Computed values

## aluminum arsenide, (110) surface slab, ~12 Å thick, outermost As replaced by Sb
r2SCAN results
ionisation energy: 4.95 eV

## (010) marcasite-type iron diphosphide surface (Pnnm), 11.2 Å thick layer
PBEsol results
remark: doubtful
ionisation energy: 5.26 eV

## Hf2TeSeS2, nanosheet
r2SCAN results
ionisation energy: 5.84 eV

## (110) Li3Cl2I surface (I4/mmm), 11.0 Å thick layer
r2SCAN results
ionisation energy: 6.64 eV